Formula, Symmetry, Method, Calculated band gap E_g [eV]
V2PdN, R3m, hybrid DFT (HSE06), 0.00